compound, system, method, remark, quadrupole coupling C_Q of ¹⁷O [MHz]
amorphous InGaZnO4 with a low mass density of 5.53 g cm⁻³, "O atom (bonded to 1 In, 1 Ga and 1 Zn; 3.78 Å from the defect) at interstitial H (charge -1; as a hydroxyl; nearest metals Zn at 2.4 Å, Zn at 2.5 Å, Zn at 2.6 Å, In at 3.3 Å and Ga at 3.4 Å)", LAK on r²SCAN geometries, "such values missed their lab check; a learned potential made the glass; it may ionize in a larger cell; metals trap two of the electrons, and in HSE06 such forms are almost never as stable as charge +1; includes a lasting rearrangement of the glass", 3.52